Simulation summary

[SevenNet-0 (machine-learned potential)] RuTaZr2O8 (Imm2) (remark: doubtful: the cell and its end members may not have kept one structure): energy of mixing ΔE_mix (reference states: ZrRuO4 and ZrTaO4, both in space group I41md) = -100.1 meV per atom